First-principles data

At the r2SCAN+rVV10 level, Ag2Se (P4/nmm) shows an electron density of states mass of 0.27 m_e, an effective density of conduction states at 300 K of 3.4e+18 per cm³, a distance to the next conduction band of 0.70 eV, a hole mass of 0.41 m_e, a hole density of states mass of 0.72 m_e and an effective density of valence states at 300 K of 1.5e+19 per cm³. In the lab, Ag2Se (P212121) shows a hole mass of 0.54 m_e.

According to r2SCAN meta-GGA, Ag2SrSiSe2S2 (No. 5) has an electron density of states mass of 0.27 m_e, an effective density of conduction states at 300 K of 3.5e+18 per cm³, a distance to the next conduction band of 1.44 eV, a hole mass of 0.40 m_e, a hole density of states mass of 0.42 m_e and an effective density of valence states at 300 K of 6.9e+18 per cm³.